Q: What does optB86b-vdW give for B20 NiSi (P2₁3)?
A: The density of states within about 0.2 eV of the Fermi energy is 0.339 states/eV per atom.

Task: estimate the PBE result for Ge₂MoRu (100) (P2₁) (14.7 Å slab).
Answer: density of states within about 0.2 eV of the Fermi energy 0.729 states/eV per atom

Task: estimate the PBEsol result for a (110)-oriented film of Hg₂K (around 9 Å in thickness) (remark: doubtful).
Answer: density of states within about 0.2 eV of the Fermi energy 0.384 states/eV per atom

Task: estimate the LDA result for fluorite-type CoSi₂ (110) (3.8 Å slab).
Answer: density of states within about 0.2 eV of the Fermi energy 0.642 states/eV per atom

Q: What does PBE give for a (010)-oriented film of PtSi₂Ti (thickness ≈ 9 Å, indices referred to the ordered cell, Ge substituted for the outermost Si)?
A: The density of states within about 0.2 eV of the Fermi energy is 0.610 states/eV per atom.

Q: What does r2SCAN give for the (001) surface of HfMo2Si6 (C222) (19.5 Å film)?
A: The density of states within about 0.2 eV of the Fermi energy is 0.332 states/eV per atom.

Task: estimate the LDA (VWN) result for bcc Fe.
Answer: density of states within about 0.2 eV of the Fermi energy 1.008 states/eV per atom, average v_F 3.930 10⁵ m/s, spin polarization near the Fermi level 44.66 % and highest spin moment of any atom 2.168 Bohr magnetons
Experiment gives it an ordered moment of 2.2 μB (bcc, for Fe, 0 K, neutron diffraction).

Q: What does PBEsol give for NiRuSi₄ (101) (P4/mmm) (15.9 Å slab) (remark: doubtful: the cells may differ in a second way, such as a distortion that only some of them made, so their differences needn't come from the stated change)?
A: The density of states within about 0.2 eV of the Fermi energy is 0.320 states/eV per atom.

Task: estimate the PBE result for a (001) film of NiCu (about 8 Å thick ({311} on the underlying cubic axes)).
Answer: density of states within about 0.2 eV of the Fermi energy 1.233 states/eV per atom

Task: estimate the rev-vdW-DF2 result for orthorhombic GePd (001) (6.3 Å slab).
Answer: density of states within about 0.2 eV of the Fermi energy 0.518 states/eV per atom

Q: What does PBEsol give for IrPt (010) (Pmmn) (7.7 Å slab)?
A: The density of states within about 0.2 eV of the Fermi energy is 1.372 states/eV per atom.

Q: What does optB88-vdW give for Ca₂CuO₃ (001) (Immm) (6.0 Å slab) (remark: doubtful)?
A: The density of states within about 0.2 eV of the Fermi energy is 0.113 states/eV per atom.

Q: What does PBE+D3(BJ) give for a 2D slab of Hf₂S₅SeTa (Cm) (1L)?
A: The density of states within about 0.2 eV of the Fermi energy is 0.297 states/eV per atom.

Q: What does optB88-vdW give for the (001) surface of rock-salt ZrN (Fm-3m) (13.7 Å film)?
A: The density of states within about 0.2 eV of the Fermi energy is 0.309 states/eV per atom.

Task: estimate the r2SCAN result for a (110)-oriented film of Ag₂LaMg (thickness: approx. 10 Å, indexing: ordered cell).
Answer: density of states within about 0.2 eV of the Fermi energy 0.740 states/eV per atom

Q: What does PBEsol give for CN₂Ta₃ (010) (Amm2) (4.6 Å slab)?
A: The density of states within about 0.2 eV of the Fermi energy is 1.002 states/eV per atom.

Task: estimate the r2SCAN result for N₂TaZr (010) (C2/m) (4.6 Å slab).
Answer: density of states within about 0.2 eV of the Fermi energy 0.637 states/eV per atom

Task: estimate the PBEsol result for delafossite PdCoO2 (R-3m) (remark: doubtful).
Answer: density of states within about 0.2 eV of the Fermi energy 0.266 states/eV per atom

Q: What does MS2 give for Ge₂Hf (001) (Cmcm) (9.4 Å slab) (remark: doubtful)?
A: The density of states within about 0.2 eV of the Fermi energy is 0.328 states/eV per atom.

Q: What does r2SCAN give for CoRu₃ (001) (C2/m) (4.6 Å slab)?
A: The density of states within about 0.2 eV of the Fermi energy is 1.397 states/eV per atom.

Q: What does PBEsol give for a (110)-oriented film of Ca (approximately 10 Å thick, with Ba on the outermost Ca sites)?
A: The density of states within about 0.2 eV of the Fermi energy is 1.565 states/eV per atom.

Q: What does PBEsol give for Heusler Cu₂InSc (Fm3̄m)?
A: The density of states within about 0.2 eV of the Fermi energy is 0.360 states/eV per atom and the average v_F is 6.025 10⁵ m/s.

Task: estimate the PBEsol result for Ge₃PtSr (100) (I4mm) (9.0 Å slab).
Answer: density of states within about 0.2 eV of the Fermi energy 0.366 states/eV per atom

Task: estimate the PBEsol result for NTa₂ (I4₁/amd).
Answer: density of states within about 0.2 eV of the Fermi energy 0.394 states/eV per atom